Computed values

r²SCAN run on In2ZrF6 (P-3m1) (remark: doubtful) finished: harmonic average of the effective mass of holes over crystal directions = 2.910 mₑ
r²SCAN run on InAlSe2 (C2/c) finished: harmonic average of the effective mass of holes over crystal directions = 0.477 mₑ, polycrystalline shear modulus in the Voigt-Reuss-Hill approximation = 11.41 GPa, Young's modulus (Voigt–Reuss–Hill average) = 28.75 GPa, Voigt-Reuss-Hill Poisson ratio ν_VRH = 0.260, polycrystalline longitudinal sound velocity = 2.781 km s⁻¹
optB88-vdW run on HgPbCl₆ (#148) (remark: doubtful) finished: harmonic average of the effective mass of holes over crystal directions = 2.428 mₑ
rVV10 run on AsGaO₂S (#99) finished: harmonic average of the effective mass of holes over crystal directions = 0.583 mₑ